Simulation summary

An O atom (bonded to 1 In, 1 Ga and 2 Zn; 3.75 Å from the defect) at interstitial H (charge +1; as a hydroxyl; nearest metals Zn at 2.3 Å, Ga at 2.5 Å, In at 2.6 Å, Zn at 2.8 Å and In at 2.9 Å) in reduced-density amorphous InGaZnO4 (ρ = 5.53 g cm⁻³) was studied in r2SCAN meta-GGA (remark: such values missed their lab check; a learned potential made the glass), where its electric quadrupole coupling constant C_Q of the O-17 nucleus equals 2.99 MHz and its asymmetry parameter η of the electric field gradient tensor equals 0.42.